HSE06 ΔSCF predicts that a Si atom (bonded to 1 H at 1.46 Å and 3 O at 1.63 Å; 5.8 Å into the amorphous SiO2 from the interface) in a stack of nitrided Si(001)/SiO₂ stack (remark: atoms' shifts narrowly missed their lab check; one small model of the interface; the frozen core made Si's shifts 12% too large in test molecules; includes this model's interface dipole) has a Si 2p BE shift (reference: mean Si⁰ peak position inside the Si layer) of 3.46 eV.